DFT results

CaFe₄(AsO₄)₂(SO₄)₄ (#2), gap: HSE06, wavelength: 589, thickness: 500 by r2SCAN+rVV10 with independent particles and HSE06's gap, at 589 nm -> refractive index at 589 nm, if that lies below the direct gap 1.83, birefringence at 589 nm, if that lies below the direct gap 0.064
Li₁₅CuNi₄(PO₄)₈ (#1), gap: HSE06, wavelength: 589, thickness: 500 by r2SCAN+U with independent particles and HSE06's gap, at 589 nm -> refractive index at 589 nm, if that lies below the direct gap 1.62, birefringence at 589 nm, if that lies below the direct gap 0.033
KNbO₂ (#194), gap: HSE06, wavelength: 589, thickness: 500 by r2SCAN with independent particles and HSE06's gap, at 589 nm -> refractive index at 589 nm, if that lies below the direct gap 3.17, birefringence at 589 nm, if that lies below the direct gap 1.380
Y23AgAl8O48 (Pm), gap: HSE06, wavelength: 589, thickness: 500 by r2SCAN with independent particles and HSE06's gap, at 589 nm -> refractive index at 589 nm, if that lies below the direct gap 1.94, birefringence at 589 nm, if that lies below the direct gap 0.091
Rb₂VSe₃ (#12), gap: HSE06, wavelength: 589, thickness: 500 by r2SCAN+rVV10 with independent particles and HSE06's gap, at 589 nm -> refractive index at 589 nm, if that lies below the direct gap 2.29, birefringence at 589 nm, if that lies below the direct gap 0.392
CoZr4(AsO4)6 (R-3), gap: HSE06, wavelength: 589, thickness: 500 by r2SCAN+U with independent particles and HSE06's gap, at 589 nm -> refractive index at 589 nm, if that lies below the direct gap 1.75, birefringence at 589 nm, if that lies below the direct gap 0.003
Ga₈Ti₈O₂₇S (#1), gap: HSE06, wavelength: 589, thickness: 500 by r2SCAN with independent particles and HSE06's gap, at 589 nm -> refractive index at 589 nm, if that lies below the direct gap 2.03, birefringence at 589 nm, if that lies below the direct gap 0.149
Na₄Ga₃Ge₃O₁₂(OH) (#161), gap: HSE06, wavelength: 589, thickness: 500 by r2SCAN with independent particles and HSE06's gap, at 589 nm -> refractive index at 589 nm, if that lies below the direct gap 1.58, birefringence at 589 nm, if that lies below the direct gap 0.001
Zn₂NiO₄ (#91), gap: HSE06, wavelength: 589, thickness: 500 by r2SCAN with independent particles and HSE06's gap, at 589 nm -> refractive index at 589 nm, if that lies below the direct gap 3.21, birefringence at 589 nm, if that lies below the direct gap 0.120
CaGe₂O₅ (#55), gap: HSE06, wavelength: 589, thickness: 500 by r2SCAN with independent particles and HSE06's gap, at 589 nm -> refractive index at 589 nm, if that lies below the direct gap 1.88, birefringence at 589 nm, if that lies below the direct gap 0.073
Ba2ZrNbO6 (P-6m2), gap: HSE06, wavelength: 589, thickness: 500 by r2SCAN with independent particles and HSE06's gap, at 589 nm -> refractive index at 589 nm, if that lies below the direct gap 2.50, birefringence at 589 nm, if that lies below the direct gap 0.214